Q: What does ωB97X-D3(BJ) give for the exchange reaction In(CH<sub>3</sub>)<sub>3</sub>(g) + BH<sub>3</sub>(g) → InH(CH<sub>3</sub>)<sub>2</sub>(g) + BH<sub>2</sub>CH<sub>3</sub>(g)?
A: The In-H distance (new bond in the first product) is 1.74 Å, the In-H Mayer bond order (new bond in the first product) is 0.93, the Hirshfeld charge on the In in the first product is 0.55 e, the B-C distance (new bond in the second product) is 1.56 Å, the B-C Mayer bond order (new bond in the second product) is 1.16 and the Hirshfeld charge on the B in the second product is 0.18 e.